{"compound": "entrance-channel complex of the gas-phase Al(CH₃)₃ + H → Al(CH₂)(CH₃)₂ + H₂ abstraction", "system": "doublet", "method": "PBE0-D3(BJ)//ωB97X-D3(BJ)", "remark": "not checked against measurements", "enthalpy relative to the separated reactants at 298 K [kJ/mol]": -32.2}